DFT results

- GeC7 [P-43m]: OFR2 (remark: doubtful: it includes the strain energy of another functional's geometry) enthalpy of mixing ΔH_mix with respect to pure Fd-3m germanium and Fd-3m carbon 654.6 meV/atom